{"formula": "an O vacancy near the interface of amorphous Al2O3 on bixbyite In2O3(001)", "case": "3.1 Å into the amorphous Al2O3 from interface 2, at a site bonded to 3 Al", "xc": "TASK", "remark": "one site in one model; one charge is only metastable; not converged with the cell's size; a lower structure may be missing; the same calculation in HSE06 missed its lab check", "+2/+1 ionization level above the VBM of bixbyite In2O3 [eV]": 3.91, "+2/0 ionization level above the VBM of bixbyite In2O3 [eV]": 3.28}